At the harmonic transition-state theory on RPBE//rev-vdW-DF2 level, the conversion of adsorbed H2O2 and adsorbed chlorine into adsorbed OOH and adsorbed HCl on Ni(111) (remark: only an estimate, as no saddle converged; a reactant or product has no intact minimum) shows a log10 k_fwd (s⁻¹ per site, unit coverages) at 200 °C of 1.3, a log10 k_fwd (s⁻¹ per site, unit coverages) at 300 °C of 3.2 and a log10 k_fwd (s⁻¹ per site, unit coverages) at 400 °C of 4.6.